Li8TeSe3O16 in P2; RS-DDH; computed largest eigenvalue gap in the neighborhood of the Fermi level: 5.404 eV; computed energy gap between occupied and unoccupied states: 5.404 eV